First-principles data

With ωB97X-D3(BJ), we obtain for the product complex of the gas-phase ligand exchange Ga(CH3)3 + Al(CH3)2Cl → Ga(CH3)2Cl + Al(CH3)3 (singlet) a d(Al–C) for the bond formed by the reaction of 2.15 angstrom and an Al–C Mayer BO (bond made in the reaction) of 0.57.
With ωB97X-D3(BJ), we obtain for the product complex of the gas-phase ligand exchange NiCp2 + AlCl3 → NiCpCl + AlCpCl2 (triplet) a d(Al–C) for the bond formed by the reaction of 2.22 angstrom and an Al–C Mayer BO (bond made in the reaction) of 2.22.
With ωB97X-D3(BJ), we obtain for the reactant complex of the gas-phase ligand exchange Rh(C2H4)2Cp + Al(CH3)3 → Rh(C2H4)2(CH3) + Al(CH3)2Cp (total electron spin 0) a d(Al–C) for the bond formed by the reaction of 3.05 angstrom and an Al–C Mayer BO (bond made in the reaction) of 0.00.
With ωB97X-D3(BJ), we obtain for the product complex of the gas-phase ligand exchange Ir(C2H4)2Cp + Al(CH3)3 → Ir(C2H4)2(CH3) + Al(CH3)2Cp (total electron spin 0) a d(Al–C) for the bond formed by the reaction of 2.29 angstrom and an Al–C Mayer BO (bond made in the reaction) of 0.53.
With ωB97X-D3(BJ), we obtain for an intermediate of the gas-phase reaction Al(CH3)3 + Si(OH)3(Si(OH)3) → Al(Si(OH)3)(CH3)2 + Si(OH)3(CH3) (singlet, whose only reacting bonds are the old Si-Si and the new Si-C; second reactant: a molecular model of an oxygen vacancy, which is an Si-Si bond; surface modeled: silica) an Al–C distance (bond broken in the reaction) of 4.26 angstrom, an Al-C MBO (bond broken on reaction) of 0.00, a d(Si–Si) of the breaking bond of 2.43 angstrom, a Mayer BO for the Si-Si bond that undergoes cleavage of 0.89, a d(Al–Si) for the bond formed by the reaction of 3.03 angstrom and an Al–Si Mayer BO (bond made in the reaction) of 0.03.
Calculations on the reactant complex of the gas-phase ligand exchange Ni(CH2CHCH2)Cp + Al(CH3)3 → Ni(CH2CHCH2)(CH3) + Al(CH3)2Cp (total electron spin 0) with ωB97X-D3(BJ) yield a d(Al–C) for the bond formed by the reaction of 2.93 angstrom and an Al–C Mayer BO (bond made in the reaction) of 0.19.
With ωB97X-D3(BJ), we obtain for the entrance-channel complex of the gas-phase Pt(CH3)2(CO)2 + AlCl3 → Pt(CH3)Cl(CO)2 + Al(CH3)Cl2 exchange reaction (singlet) a d(Al–C) for the bond formed by the reaction of 3.09 angstrom and an Al–C Mayer BO (bond made in the reaction) of 0.08.
Calculations on gaseous AlMeF2 with PBE0-D3(BJ) yield an Al-C bond length (central atom to ligand) of 1.924 angstrom, an Al-F bond length (central atom to ligand) of 1.644 angstrom, an intrinsic atomic orbital charge on the central Al of 1.58 e and a Bader partial charge on the Al centre of 2.46 e.
Calculations on the gas-phase insertion Al(CH3)3 + SiCl2 → Al(SiCl2CH3)(CH3)2 with ωB97X-D3(BJ) yield an Al–C distance in the product (broken bond) of 3.79 angstrom, a BO_Mayer(Al–C) of the broken bond in the product of 0.00, a distance between the newly bonded Al and Si atoms in the product of 2.44 angstrom, a Mayer's bond order for the new aluminum-silicon bond in the reaction product of 0.81, a distance between the newly bonded Si and C atoms in the product of 1.86 angstrom and a Mayer's bond order for the new silicon-carbon bond in the reaction product of 1.15.
Calculations on gaseous AlMe2(SH) (name: dimethyl(sulfanyl)aluminium) with ωB97X-D3(BJ) yield an Al–C distance (center to ligand) of 1.950 angstrom, an aluminum–sulfur distance of 2.188 angstrom, a ∠C–Al–C of 125 degrees, a smallest ∠(C–Al–S) of 117 degrees and a largest C–Al–S bond angle of 119 degrees.
Calculations on the product adduct in the gas-phase ligand-exchange reaction of AlH(CH3)2 with AlCl3 to give AlH(CH3)Cl and Al(CH3)Cl2 (singlet) with ωB97X-D3(BJ) yield a d(Al–C) for the bond formed by the reaction of 1.92 angstrom and an Al–C Mayer BO (bond made in the reaction) of 1.16.
Calculations on gaseous Al(iBu)3⁻ (doublet, anion of: triisobutylaluminium (TIBA)) with ωB97X-D3(BJ) (remark: the ion is at best metastable) yield an Al–C distance (center to ligand) of 2.033 angstrom, a θ$_{min}$(C–Al–C) of 106 degrees and a ∠(C–Al–C)_max of 112 degrees.
Calculations on the gas-phase reaction Al(CH3)3 + cyclo[NHSiH2NHSiH2] → Al(NHSiH2NHSiH2CH3)(CH3)2 (second reactant: a molecular model of a silazane ring of two Si; surface modeled: silicon nitride) with ωB97X-D3(BJ) (remark: the new group bends back onto the metal, which a surface may not allow) yield an Al–C distance in the product (broken bond) of 3.86 angstrom, a BO_Mayer(Al–C) of the broken bond in the product of 0.00, a distance between the newly bonded Al and N atoms in the product of 1.86 angstrom, a Mayer's bond order for the new aluminum-nitrogen bond in the reaction product of 0.85, a distance between the newly bonded Si and C atoms in the product of 1.86 angstrom and a Mayer's bond order for the new silicon-carbon bond in the reaction product of 1.14.
Calculations on the transition state of the gas-phase ligand exchange Rh(CH2CHCH2)3 + Al(CH3)3 → Rh(CH2CHCH2)2(CH3) + Al(CH2CHCH2)(CH3)2 (singlet path) with ωB97X-D3(BJ) yield a length of the forming Al–C bond of 2.29 angstrom and a MBO of the forming Al–C bond of 0.37.
With ωB97X-D3(BJ), we obtain for the gas-phase reaction Al(CH3)3 + cyclo[OSiH2OSiH2OSiH2] → Al(OSiH2OSiH2OSiH2CH3)(CH3)2 (second reactant: a molecular model of a siloxane ring of three Si; surface modeled: silica) (remark: the new group bends back onto the metal, which a surface may not allow) an Al–C distance in the product (broken bond) of 4.18 angstrom, a BO_Mayer(Al–C) of the broken bond in the product of 0.00, a distance between the newly bonded Al and O atoms in the product of 1.75 angstrom, a Mayer's bond order for the new aluminum-oxygen bond in the reaction product of 0.94, a distance between the newly bonded Si and C atoms in the product of 1.85 angstrom and a Mayer's bond order for the new silicon-carbon bond in the reaction product of 1.16.
With ωB97X-D3(BJ), we obtain for the gas-phase reaction Al(CH3CH(CH3)O)(CH3)2 + HOSiH2OSiH2OH → Al(OSiH2OSiH2OH)(CH3CH(CH3)O)(CH3) + CH4 (second reactant: a molecular model of a pair of neighbouring silanols; surface modeled: silica) a d(Al-C) for the reacting bond of reactant 1 of 1.95 angstrom, an Al–C Mayer bond order in the first reactant (reacting bond) of 1.08, a Hirshfeld charge of Al in the first reactant of 0.61 e, a H-O distance (shorter reacting bond in the second reactant) of 0.96 Å, a H-O Mayer bond order (shorter reacting bond in the second reactant) of 0.94 and a H-O distance (longer reacting bond in the second reactant) of 0.97 Å.
With ωB97X-D3(BJ), we obtain for an intermediate of the gas-phase ligand exchange Rh(cod)Cp + AlCl3 → Rh(cod)Cl + AlCpCl2 (singlet, with both the old and the new bonds; cod: 1,5-cyclooctadiene) a d(Al–C) for the bond formed by the reaction of 2.02 angstrom and an Al–C Mayer BO (bond made in the reaction) of 0.94.
With ωB97X-D3(BJ), we obtain for gaseous AlMe(AsH3)⁺ (doublet, cation of: (arsine)(methyl)aluminium) an aluminum–carbon distance of 1.938 angstrom, an aluminum–arsenic distance of 2.596 angstrom and a ∠As–Al–C of 108 degrees.
With PBE0-D3(BJ), we obtain for gaseous Al(vinyl)3 an Al-C bond length (central atom to ligand) of 1.943 angstrom, an intrinsic atomic orbital charge on the central Al of 1.05 e and a Bader partial charge on the Al centre of 2.31 e.
With PBE0-D3(BJ), we obtain for gaseous Al(tBu)3 an Al-C bond length (central atom to ligand) of 2.003 angstrom, an intrinsic atomic orbital charge on the central Al of 1.02 e and a Bader partial charge on the Al centre of 2.24 e.
Calculations on the reactant complex of the gas-phase insertion Al(CH3)2Cl + SiCl2 → Al(SiCl2CH3)(CH3)Cl (singlet) with ωB97X-D3(BJ) yield an Al–C distance (bond broken in the reaction) of 1.94 angstrom, an Al-C MBO (bond broken on reaction) of 1.12, a d(Al–Si) for the bond formed by the reaction of 3.29 angstrom, an Al–Si Mayer BO (bond made in the reaction) of 0.02, a d(Si–C) for the bond formed by the reaction of 4.31 angstrom and a Si–C Mayer BO (bond made in the reaction) of 0.00.
Calculations on the gas-phase insertion Al(CH3CH(CH3)O)(CH3)2 + SiH2 → Al(CH3CH(CH3)O)(SiH2CH3)(CH3) with ωB97X-D3(BJ) yield a d(Al-C) for the reacting bond of reactant 1 of 1.95 angstrom, an Al–C Mayer bond order in the first reactant (reacting bond) of 1.08 and a Hirshfeld charge of Al in the first reactant of 0.61 e.
Calculations on the initial complex of Al(CH$_3$)$_2$Cl with AlH$_3$ on the gas-phase ligand-exchange pathway to AlH(CH$_3$)Cl + AlH$_2$(CH$_3$) (total electron spin 0) with ωB97X-D3(BJ) yield an Al–C distance (bond broken in the reaction) of 1.94 angstrom, an Al-C MBO (bond broken on reaction) of 1.12, an Al–H distance (bond broken in the reaction) of 1.70 angstrom, an Al-H MBO (bond broken on reaction) of 0.49, a d(Al–H) for the bond formed by the reaction of 1.74 angstrom and an Al–H Mayer BO (bond made in the reaction) of 0.44.
Calculations on gaseous AlMe(SiMe3)⁻ (singlet, anion of: methyl(trimethylsilyl)aluminium) with ωB97X-D3(BJ) yield an Al–C distance (center to ligand) of 2.051 angstrom, an aluminum–silicon distance of 2.546 angstrom and a ∠C–Al–Si of 92 degrees.
With ωB97X-D3(BJ), we obtain for an intermediate in the gas-phase formation of InH(CH$_3$)$_2$ and Al(CH$_3$)$_3$ from In(CH$_3$)$_3$ and AlH(CH$_3$)$_2$ via ligand exchange (total spin 0, having both the existing and the new bonds) a d(Al–C) for the bond formed by the reaction of 2.10 angstrom and an Al–C Mayer BO (bond made in the reaction) of 0.72.
Calculations on the reactant complex of the gas-phase reaction Al(CH3CH(CH3)O)(CH3)2 + B(OH)(OSiH3)2 → Al(OB(OSiH3)2)(CH3CH(CH3)O)(CH3) + CH4 (singlet; second reactant: a molecular model of boron's hydroxyl; surface modeled: silica) with ωB97X-D3(BJ) yield an Al–C distance (bond broken in the reaction) of 1.95 angstrom, an Al-C MBO (bond broken on reaction) of 1.16, a H–O distance (bond broken in the reaction) of 0.96 angstrom, a H-O MBO (bond broken on reaction) of 0.90, a d(Al–O) for the bond formed by the reaction of 1.89 angstrom and an Al–O Mayer BO (bond made in the reaction) of 0.62.
Calculations on the gas-phase ligand exchange Al(CH3)2Cl + Zn(C2H5)2 → Al(C2H5)(CH3)Cl + Zn(C2H5)(CH3) with ωB97X-D3(BJ) yield a d(Al-C) for the reacting bond of reactant 1 of 1.94 angstrom, an Al–C Mayer bond order in the first reactant (reacting bond) of 1.10, a Hirshfeld charge of Al in the first reactant of 0.58 e, a second reactant's reacting Zn–C bond length of 1.96 angstrom, a Mayer bond order of the second reactant's reacting zinc–carbon bond of 0.97 and a Hirshfeld atomic charge q(Zn) in the second reactant of 0.48 e.
Calculations on the silylation channel of the gas-phase Al(CH$_3$)$_2$Cl + SiH$_4$ reaction leading to Al(SiH$_3$)(CH$_3$)Cl + CH$_4$ with ωB97X-D3(BJ) yield a d(Al-C) for the reacting bond of reactant 1 of 1.94 angstrom, an Al–C Mayer bond order in the first reactant (reacting bond) of 1.10, a Hirshfeld charge of Al in the first reactant of 0.58 e, a second reactant's reacting H–Si bond length of 1.48 angstrom and a Mayer bond order of the second reactant's reacting hydrogen–silicon bond of 0.96.
Calculations on the metathesis reaction Al(C$_2$H$_5$)$_3$ + BH$_3$ → AlH(C$_2$H$_5$)$_2$ + BH$_2$CH$_2$CH$_3$ in the gas phase with ωB97X-D3(BJ) yield a d(Al-C) for the reacting bond of reactant 1 of 1.96 angstrom, an Al–C Mayer bond order in the first reactant (reacting bond) of 1.03, a Hirshfeld charge of Al in the first reactant of 0.57 e, a second reactant's reacting B–H bond length of 1.20 angstrom, a Mayer bond order of the second reactant's reacting boron–hydrogen bond of 0.98 and a Hirshfeld atomic charge q(B) in the second reactant of 0.18 e.
With ωB97X-D3(BJ), we obtain for the transition state of the gas-phase ligand exchange Ru(C2H5)Cp(CO)2 + AlCl3 → Ru(C2H5)Cl(CO)2 + AlCpCl2 (elementary reaction 1 of 2 in the spin-singlet route) a d(Al–C) for the bond formed by the reaction of 2.06 angstrom and an Al–C Mayer BO (bond made in the reaction) of 0.71.
Calculations on the reactant complex of the gas-phase ligand exchange Pt(MeCp)(CH3)3 + AlI3 → Pt(MeCp)(CH3)2I + Al(CH3)I2 (total electron spin 0) with ωB97X-D3(BJ) yield a d(Al–C) for the bond formed by the reaction of 4.46 angstrom and an Al–C Mayer BO (bond made in the reaction) of 0.00.
Calculations on the transition state of the gas-phase ligand exchange Ir(CH2CHCHCH2)Cp + AlH3 → IrH(CH2CHCHCH2) + AlH2Cp (singlet path, step 1 of 2) with ωB97X-D3(BJ) yield a d(Al–C) for the bond formed by the reaction of 2.40 angstrom and an Al–C Mayer BO (bond made in the reaction) of 0.39.